First-principles data

According to LDA, the (111) surface of fluorite-type PtSn$_2$ (3.8 Å thick film) has a γ$_{surf}$ of 0.81 J m⁻².